Simulation summary

pyrochlore Yb2V2O7 by r2SCAN+U -> number of 5d electrons per ytterbium atom in filled states 1.1, centre of gravity of the occupied Yb 5d states with respect to the Fermi energy -4.40 eV, number of 4f electrons per ytterbium atom in filled states 13.1, centre of gravity of the occupied Yb 4f states with respect to the Fermi energy -2.09 eV, number of 3d electrons per vanadium atom in filled states 2.9, centre of gravity of the occupied V 3d states with respect to the Fermi energy -3.58 eV